Calculated properties

We ran r2SCAN+U+rVV10 on Fe2BiSi2O9 (P1, No. 1) and found that its formation enthalpy is -2.13 eV/atom. We ran r²SCAN on CaAg2ZnF8 (P-1) and found that its formation enthalpy is -2.32 eV/atom. We ran r2SCAN+rVV10 on C6H9N5O4 (P-1, No. 2) and found that its formation enthalpy is -0.51 eV/atom. We ran r2SCAN+rVV10 on CaAg2Cs3Cl9 (P-3m1, No. 164) and found that its formation enthalpy is -1.80 eV/atom. When Ta4FeSe8 (P63/mmc, No. 194) is calculated with r²SCAN, the formation enthalpy is -0.88 eV/atom. We ran r2SCAN+rVV10 on RbAs4O6F (P6/mmm, No. 191) and found that its formation enthalpy is -1.51 eV/atom. We ran r²SCAN on CuNiLa3 (C2/m, No. 12) and found that its formation enthalpy is -0.15 eV/atom. We ran r2SCAN+U on CeCaTlBr6 (P-31c, No. 163) and found that its formation enthalpy is -1.98 eV/atom.